hcp Ir (P63/mmc), (10-10) surface, 14.3 Å film by PET-OMat-S (machine-learned potential) → surface energy 2.21 J/m²
rhombohedral Al2SeS (R3m), isolated sheet, 2 layers by PBEsol+D3 (remark: doubtful) → electron affinity 4.25 eV
orthorhombic WSiGe (Pmmn), (010) face, 8.1 Å film by LDA → work function 4.70 eV
monoclinic LiMg2Sn (Cm), (010) face, 8.3 Å film by LDA → surface energy 0.59 J/m²
Mg3FeB8 (Cmmm), neutral Mg vacancy (site 2 of 2), 24-atom cell by PBE → density of states within about 0.4 eV of the Fermi level 0.342 states/eV per atom, spin polarisation near the Fermi level -11.80 %, net spin moment of the cell 2.787 μB, largest spin moment on one atom 1.523 μB
hexagonal manganese monoantimonide (P63/mmc), (11-20) face, 8.0 Å film by PBEsol → density of states within about 0.4 eV of the Fermi level 0.724 states/eV per atom, spin polarisation near the Fermi level -18.60 %, largest spin moment on one atom 3.357 μB
orthorhombic titanium monosilicide (Cmmm), neutral Si antisite on the Ti site, 32-atom cell by r2SCAN → density of states within about 0.4 eV of the Fermi level 0.549 states/eV per atom
Al5PSbAs3 (Cm) by PBEsol → volume 23.5 Å³ per atom
rhombohedral Al2NP (R-3m), Ge-for-P substitution, 1 in 7 by SCAN → density of states within about 0.4 eV of the Fermi level 0.179 states/eV per atom
monoclinic Bi3SbPO4Cl (Cm) by MACE-MPA-0 (machine-learned potential) → bulk modulus 32 GPa
HfZrNb2N4 (Pmm2) by LDA (remark: doubtful: it includes the strain energy of another functional's geometry) → energy of mixing from HfNbN2 and ZrNbN2 in the P-6m2 structure 0.503 meV/atom
orthorhombic Ti2S3O (Amm2) by SevenNet-l3i5 (machine-learned potential) → highest zone-centre vibration of the computed cell 512.8 cm⁻¹
cubic spinel zinc indate by PBE+D3(BJ) → formation energy -1.51 eV per atom
AuCu3Sn4 (P-3m1) by MACE-MPA-0 (machine-learned potential) → bulk modulus 71 GPa
CdCl2-type cobalt dichloride, isolated sheet, 4 layers by PBE+U → electron affinity 4.52 eV
titanium(IV) oxide(B), (001) face, 18.8 Å film by SevenNet-l3i5 (machine-learned potential) → surface energy 0.43 J/m²; vs experimental value: TiO2 (rutile, P42/mnm): mean surface energy 2.2 J/m² (calorimetry)